Calculated properties

| compound | case | method | Bader charge of N (ground state) [e] | Bader charge of N (with the core hole, counting its charge) [e] | adsorbate's gain of Bader electrons with the core hole (which overstates the charge transfer) | range of the initial-state N 1s shifts over the like atoms (highest less lowest) [eV] |
|---|---|---|---|---|---|---|
| bare InP(110) | N atom (bonded to 2 C and Hf; one of 2 alike) of intact adsorbed HfCp(NMe2)3, coverage 0.68 per nm² | r²SCAN on r²SCAN+rVV10 geometries | -1.27 | -1.20 | 0.15 | 0.18 |